DFT results

HSE06 run on LaPdIn (P-62m), (10-10) surface, 6.6 Å film finished: density of states within about 0.2 eV of the Fermi energy = 0.492 states/eV per atom
PBEsol run on (010)-oriented Ti₂Se₃ surface (No. 11), thickness t = 3.5 Å finished: density of states within about 0.2 eV of the Fermi energy = 0.995 states/eV per atom
r²SCAN run on (001)-oriented CuHf₂Si₄ surface (No. 63), thickness t = 3.6 Å finished: density of states within about 0.2 eV of the Fermi energy = 0.539 states/eV per atom
r²SCAN+SOC run on (0001)-oriented Pd₆La₂P surface (No. 166), thickness t = 17.0 Å finished: density of states within about 0.2 eV of the Fermi energy = 0.454 states/eV per atom
HSE06 run on NiHf₂Ge₂ (No. 12) finished: density of states within about 0.2 eV of the Fermi energy = 0.371 states/eV per atom
PBEsol+SOC run on CoIr₃ (No. 166) finished: density of states within about 0.2 eV of the Fermi energy = 1.051 states/eV per atom, largest atomic spin magnetic moment = 1.466 Bohr magnetons, largest orbital moment magnitude on any atom = 0.086 Bohr magnetons
rMS-RPBEl run on HfNbSn (I4/mmm), (100) surface, 8.0 Å film finished: density of states within about 0.2 eV of the Fermi energy = 1.193 states/eV per atom
PBEsol run on IrCu3 (P4/nmm), (100) surface, 6.7 Å film finished: density of states within about 0.2 eV of the Fermi energy = 0.782 states/eV per atom
HISS run on Cu2Ge (P4/nmm) finished: density of states within about 0.2 eV of the Fermi energy = 0.265 states/eV per atom
PBEsol+SOC run on (11-20)-oriented GdBaO₂ surface (No. 166), thickness t = 5.3 Å finished: density of states within about 0.2 eV of the Fermi energy = 0.727 states/eV per atom, largest atomic spin magnetic moment = 6.751 Bohr magnetons, largest orbital moment magnitude on any atom = 0.101 Bohr magnetons
PBEsol run on (10-10)-oriented BiCa surface (No. 194), thickness t = 16.8 Å (remark: doubtful) finished: density of states within about 0.2 eV of the Fermi energy = 0.332 states/eV per atom
r²SCAN run on (110)-oriented TiWO₄ surface (No. 109), thickness t = 11.9 Å finished: density of states within about 0.2 eV of the Fermi energy = 0.448 states/eV per atom
LDA run on RuS (No. 129), two-dimensional structure, layer number N = 1 finished: density of states within about 0.2 eV of the Fermi energy = 0.286 states/eV per atom
r²SCAN+rVV10 run on V8Co (I4/mmm), (110) surface, 18.5 Å film finished: density of states within about 0.2 eV of the Fermi energy = 1.092 states/eV per atom
optB88-vdW run on RhIn2 (Fm-3m), (111) surface, 10.9 Å film (remark: doubtful) finished: density of states within about 0.2 eV of the Fermi energy = 0.518 states/eV per atom
r²SCAN run on Mg2Sc6O (Fm-3m) finished: density of states within about 0.2 eV of the Fermi energy = 0.936 states/eV per atom
LDA run on (110)-oriented Ru₅Hf₄Y surface (No. 123), thickness t = 4.6 Å finished: density of states within about 0.2 eV of the Fermi energy = 0.907 states/eV per atom
r²SCAN run on BaLaAu4, (11-20) film, about 7 Å thick (on the ordered crystal's own axes), with Ag for the outermost Au (remark: doubtful) finished: density of states within about 0.2 eV of the Fermi energy = 0.557 states/eV per atom
r²SCAN run on Sc4Rh2CuZn (R-3m), (10-10) surface, 6.6 Å film finished: density of states within about 0.2 eV of the Fermi energy = 0.731 states/eV per atom
r²SCAN run on (100)-oriented InZn₂AgSr surface (No. 44), thickness t = 4.3 Å finished: density of states within about 0.2 eV of the Fermi energy = 0.638 states/eV per atom
HSEsol run on (100)-oriented Ag₂Au₄Pd₅ surface (No. 2), thickness t = 14.3 Å finished: density of states within about 0.2 eV of the Fermi energy = 0.238 states/eV per atom
rev-vdW-DF2 run on InPt₂SrSb (No. 11) finished: density of states within about 0.2 eV of the Fermi energy = 0.530 states/eV per atom
LDA run on (001)-oriented SnInZr surface (No. 63), thickness t = 10.4 Å (remark: doubtful) finished: density of states within about 0.2 eV of the Fermi energy = 0.500 states/eV per atom
r²SCAN run on (100)-oriented SnLa₃Sb₂ surface (No. 71), thickness t = 9.0 Å finished: density of states within about 0.2 eV of the Fermi energy = 0.359 states/eV per atom
PBEsol run on (101)-oriented ZnCo₂Sc₃ surface (No. 123), thickness t = 5.9 Å finished: density of states within about 0.2 eV of the Fermi energy = 0.790 states/eV per atom, spin polarization P close to the Fermi level = 1.18 %, largest atomic spin magnetic moment = 0.584 Bohr magnetons
PBEsol run on Ba2As (I4/mmm), (100) surface, 7.4 Å film finished: density of states within about 0.2 eV of the Fermi energy = 0.668 states/eV per atom
r²SCAN+SOC run on ZnAg₂Sr (No. 166) finished: density of states within about 0.2 eV of the Fermi energy = 0.425 states/eV per atom, Fermi velocity averaged over the Fermi surface = 7.879 10⁵ m/s
r²SCAN+SOC run on (100)-oriented PdSrSi₃ surface (No. 107), thickness t = 4.3 Å finished: density of states within about 0.2 eV of the Fermi energy = 0.500 states/eV per atom
EV93 run on BiRuSc₂ (No. 123) (remark: doubtful) finished: density of states within about 0.2 eV of the Fermi energy = 0.288 states/eV per atom, Fermi velocity averaged over the Fermi surface = 6.756 10⁵ m/s
r²SCAN run on (311)-oriented L12 Rh₃V surface, thickness t = 5.7 Å finished: density of states within about 0.2 eV of the Fermi energy = 1.023 states/eV per atom
HSEsol run on Fe2Co2PtNi (P-3m1), (10-10) surface, 7.0 Å film (remark: doubtful: the cells may differ in a second way, such as a distortion that only some of them made, so their differences needn't come from the stated change) finished: density of states within about 0.2 eV of the Fermi energy = 0.395 states/eV per atom, spin polarization P close to the Fermi level = -30.62 %, largest atomic spin magnetic moment = 3.393 Bohr magnetons
HSE06 run on PtCu2Al (F-43m) finished: density of states within about 0.2 eV of the Fermi energy = 0.254 states/eV per atom, Fermi velocity averaged over the Fermi surface = 12.69 10⁵ m/s